Simulation summary

formula; symmetry; functional; result
(NH4)3CuAl4(NH3)F16; #1; DFT-r2SCAN; mean atomic volume 8.5 Å^3/atom
NaTi2O3; #164; DFT-r2SCAN; "maximum local magnetic moment 0.61 μ_B; saturation magnetic polarisation J_s 0.00 T; Fermi-level spin polarization magnitude 0.00 %; FM stabilisation energy against the most favourable competing order -34 meV per magnetic atom"